DFT results

crystal; symmetry; case; method; result
monoclinic HfSSe; C2/m; atomically thin sheet, 2 layers; rVV10; cleavage energy 0.4 J/m2
tetragonal SrTe3; P-42_1m; (100)-oriented surface, 11.6 Å film; DFT-r2SCAN; electron affinity 4.3 eV